Calculated properties

monoclinic HfO2 (P21/c), S on O's site next to a vacancy of O, charge -1, spin 1/2, on the O site with 3 Hf at a mean 2.08 Å and the O site with 3 Hf at a mean 2.08 Å, about C1 symmetry, nucleus: O with 4 Hf at 2.14 to 2.26 Å, 2.14 Å from the atom with the most spin | HSE06 (remark: this charge is never the stable one) | ¹⁷O HFC principal value A_ii (lowest in magnitude) 2.94 MHz | ¹⁷O principal hyperfine coupling constant (middle by magnitude) 4.76 MHz | ¹⁷O A-tensor eigenvalue of largest magnitude -14.8 MHz | core-polarization contribution to the ¹⁷O isotropic hyperfine coupling constant 3.37 MHz
α-Al2O3 (R-3c), Hg on Al's site, charge 0, spin 1/2, about C1 symmetry, nucleus: O with 4 Al at 1.84 to 2.00 Å, 6.01 Å from the atom with the most spin | HSE06 | ¹⁷O HFC principal value A_ii (lowest in magnitude) -2.87 MHz | ¹⁷O principal hyperfine coupling constant (middle by magnitude) -2.95 MHz | ¹⁷O A-tensor eigenvalue of largest magnitude -14.1 MHz | core-polarization contribution to the ¹⁷O isotropic hyperfine coupling constant 2.95 MHz
β-Ga2O3 (C2/m, No. 12), Nb on the Ga site (Nb(Ga)), charge +1, spin 1/2, on the Ga site with 6 O at a mean 2.00 Å, about Cs symmetry, nucleus: O with 2 Ga at 1.85 to 1.97 Å and 1 Nb at 2.00 Å, 2.0 Å from the atom with the most spin, mean of 2 alike | HSE06 | ¹⁷O HFC principal value A_ii (lowest in magnitude) -4.89 MHz | ¹⁷O principal hyperfine coupling constant (middle by magnitude) 7.86 MHz | ¹⁷O A-tensor eigenvalue of largest magnitude 10.3 MHz | core-polarization contribution to the ¹⁷O isotropic hyperfine coupling constant 0.88 MHz
alpha-quartz GeO2 (P3121), Al on Ge's site next to Y on Ge's site, charge -1, spin 1/2, about C1 symmetry, nucleus: O with 1 Al at 1.72 Å and 1 Ge at 1.72 Å, 2.63 Å from the atom with the most spin | HSE06 | ¹⁷O HFC principal value A_ii (lowest in magnitude) 6.41 MHz | ¹⁷O principal hyperfine coupling constant (middle by magnitude) 6.53 MHz | ¹⁷O A-tensor eigenvalue of largest magnitude -14.0 MHz | core-polarization contribution to the ¹⁷O isotropic hyperfine coupling constant 5.54 MHz
wurtzite ZnO (P63mc), Li on Zn's site next to N on O's site, charge -1, spin 1/2, about C3v symmetry, nucleus: O with 4 Zn at 1.95 to 1.99 Å, 3.28 Å from the atom with the most spin, mean of 6 alike | HSE06 | ¹⁷O HFC principal value A_ii (lowest in magnitude) 1.81 MHz | ¹⁷O principal hyperfine coupling constant (middle by magnitude) 2.14 MHz | ¹⁷O A-tensor eigenvalue of largest magnitude 2.32 MHz | core-polarization contribution to the ¹⁷O isotropic hyperfine coupling constant -0.14 MHz
c-In2O3, pair made of Mo on the In site and Ga on the In site (Mo(In)–Ga(In)), charge +1, spin 1, on the In site with 6 O at a mean 2.18 Å and the In site with 6 O at a mean 2.19 Å, about C1 symmetry, nucleus: O with 1 Mo at 2.00 Å, 1 Ga at 2.24 Å and 2 In at 2.24 to 2.27 Å, 2.0 Å from the atom with the most spin | HSE06 | ¹⁷O HFC principal value A_ii (lowest in magnitude) 2.39 MHz | ¹⁷O principal hyperfine coupling constant (middle by magnitude) -4.99 MHz | ¹⁷O A-tensor eigenvalue of largest magnitude 6.47 MHz | core-polarization contribution to the ¹⁷O isotropic hyperfine coupling constant 0.38 MHz
monoclinic ZrO2 (P21/c, No. 14), Cr on the Zr site (Cr(Zr)), charge -1, spin 3/2, about C1 symmetry, nucleus: O with 1 Cr at 1.94 Å and 2 Zr at 2.05 to 2.07 Å, 1.94 Å from the atom with the most spin | HSE06 | ¹⁷O HFC principal value A_ii (lowest in magnitude) -0.18 MHz | ¹⁷O principal hyperfine coupling constant (middle by magnitude) 1.07 MHz | ¹⁷O A-tensor eigenvalue of largest magnitude 6.63 MHz | core-polarization contribution to the ¹⁷O isotropic hyperfine coupling constant -0.47 MHz
α-quartz SiO2 (P3221), Ga on Si's site next to interstitial Li, charge -1, spin 1/2, about C1 symmetry, nucleus: O with 2 Si at 1.60 to 1.61 Å, 3.35 Å from the atom with the most spin | HSE06 (remark: this charge is never the stable one) | ¹⁷O HFC principal value A_ii (lowest in magnitude) -30.1 MHz | ¹⁷O principal hyperfine coupling constant (middle by magnitude) -30.2 MHz | ¹⁷O A-tensor eigenvalue of largest magnitude -36.0 MHz | core-polarization contribution to the ¹⁷O isotropic hyperfine coupling constant 0.80 MHz